[r²SCAN+D3(BJ)] KAsS3 [P1], Cl substituting for S (2-fold site), 1 in 18: total magnetization of the cell = 1 μ_B, highest spin moment of any atom = 0.373 μ_B
[r²SCAN+D3(BJ)-ATM] Al4C5Zr2 [R-3m], C-site B (B_C) (next to 5 Al), substituted fraction x = 1/15: substitution energy = 2.52 eV
[DFT-HSE06] Cu2NiPd3(110) surface [P4/mmm], d_slab = 8.3 Å: calculated Eg = 0.00 eV
[DFT-r2SCAN] AgCuCdSiTe4 [I-4], Bi substituting for Si, 1 in 5: total magnetization of the cell = 1 μ_B, highest spin moment of any atom = 0.092 μ_B
[DFT-r2SCAN] SbSr2(100) surface [I4/mmm], d_slab = 12.4 Å: calculated Eg = 0.00 eV
[PET-MAD-S 1.6 (machine-learned potential)] TaZn3 [P4/mmm], Zn-site Cu (Cu_Zn) (next to 4 Ta and 8 Zn), substituted fraction x = 1/24: substitution energy = -0.02 eV
[DFT-HSE06] AlCoFe7Nb3 [P3m1], neutral Al on the Fe site (Al_Fe) (next to 6 Fe), relative to the pure elements, supercell of 36 atoms (remark: not the ground state; doubtful: it includes the strain energy of another functional's geometry): E_f = -0.78 eV
[DFT-r2SCAN] Ta2RuSi2 [C2/m], (001) surface, 7.9 Å film: vacuum work function = 4.21 eV